WGeSi (Cm) | MS2 (remark: doubtful: it includes the strain energy of another functional's geometry) | ΔE_f -0.1 eV atom⁻¹